First-principles data

Sr3CaMnO6 (space group R-3c), at 300 K
functional: r²SCAN+U
cubic forces at classical thermal displacements percent of harmonic: 13
four phonon percent of heat carrying phonons scattering: 5
tunnelling percent of conductivity: 7

Ba4VN4 (space group P-1), electrons
functional: r²SCAN with spin–orbit coupling
remark: The undoped crystal's own electrons and holes change the coefficient by 10 μV/K or more up to 10¹⁹ per cm³ at 300 K, up to 10²⁰ at 600 K and up to 10²¹ at 900 K, and the second set's often at heavier doping and lower temperature too. Those values hang on the gap, and on giving electrons and holes the same relaxation time. r2SCAN usually makes a gap too narrow. HSE06 gives these bands a gap of 0.36 eV
Seebeck coefficient at 900 K (doping 1e+18 per cm³): -9 μV/K
Seebeck coefficient at 900 K (doping 1e+19 per cm³): -15 μV/K
Seebeck coefficient at 900 K (doping 1e+20 per cm³): -68 μV/K
Seebeck coefficient at 900 K (doping 1e+21 per cm³): -117 μV/K